| formula | system | theory | remark | result |
|---|---|---|---|---|
| α-cristobalite SiO2(101) surface with 4.9 single silanol groups/nm² | reaction O-Ge(OEt)3* + NH3 → O-Ge(NH2)(OEt)2* + EtOH (co-reactant's ligand exchange; following O-H* + Ge(OEt)4 → O-Ge(OEt)3* + EtOH; the grafted Ge is bonded to one O of the surface), 1.63 nm² supercell | transition-state theory on HSE06-D3(BJ)//r2SCAN+rVV10 with a ωB97M-V cluster correction | r2SCAN+rVV10 missed its lab check on barriers; a higher saddle may lie on the way; the products lie above the transition state | base-10 logarithm of the forward reaction rate (s⁻¹ per vacant site) for the gaseous reactant at 1 Torr and 100 °C -2.2; base-10 logarithm of the forward reaction rate (s⁻¹ per vacant site) for the gaseous reactant at 1 Torr and 200 °C -1.6; base-10 logarithm of the forward reaction rate (s⁻¹ per vacant site) for the gaseous reactant at 1 Torr and 300 °C -1.2; base-10 logarithm of the forward reaction rate (s⁻¹ per vacant site) for the gaseous reactant at 1 Torr and 400 °C -1.0; log_10 k(100 °C) for barrier crossing by the adsorbed reactant (k in s⁻¹) -0.5; log_10 k(200 °C) for barrier crossing by the adsorbed reactant (k in s⁻¹) 1.9 |
| (110)-oriented silicon in which every top surface atom carries one H atom | etch step (*Si)(*SiH)2SiBr + HBr(g) → (*SiH)2SiBr2 + *SiH (HBr breaking the Si-Si back bond), 1.25 nm² surface cell | transition-state theory on RPBE//r2SCAN+rVV10 | r2SCAN+rVV10 missed its lab check on barriers | base-10 logarithm of the reaction rate in s⁻¹ per unoccupied site, starting from the gaseous reactant at 1 Torr and 25 °C -38.8; base-10 logarithm of the reaction rate in s⁻¹ per unoccupied site, starting from the gaseous reactant at 1 Torr and 250 °C -20.7; base-10 logarithm of the reaction rate in s⁻¹ per unoccupied site, starting from the gaseous reactant at 1 Torr and 600 °C -11.0 |
| otherwise hydrogen-covered germanium (110) surface | reaction SiF4(g) → SiF3* + F* (dissociative adsorption) at two bonded surface atoms (bare Ge and bare Ge), 1.36 nm² surface cell | transition-state theory on HSE06-D3(BJ)//r2SCAN+rVV10 | r2SCAN+rVV10 missed its lab check on barriers; a higher saddle may lie on the way | log₁₀ of the rate of crossing the barrier from the gas, per free site, in s⁻¹, at p = 1 Torr and T = 300 °C -3.3; log₁₀ of the rate of crossing the barrier from the gas, per free site, in s⁻¹, at p = 1 Torr and T = 400 °C -2.5; log₁₀ of the rate of crossing the barrier from the gas, per free site, in s⁻¹, at p = 1 Torr and T = 500 °C -1.9; base-10 logarithm of the rate constant (s⁻¹) at 300 °C, with the adsorbed state as the initial state 4.5; base-10 logarithm of the rate constant (s⁻¹) at 400 °C, with the adsorbed state as the initial state 5.5; base-10 logarithm of the rate constant (s⁻¹) at 500 °C, with the adsorbed state as the initial state 6.3 |